Compound  Method  Zero-field splitting D [MHz]  Contact coupling a of ¹³C at C1 [MHz]  Dipolar coupling b of ¹³C at C1 [MHz]
3C-SiC:NV⁻ at an applied strain of (+2, +2, −2)%  Ours   (PBE, 216 sites)  794.3  46.1  21.5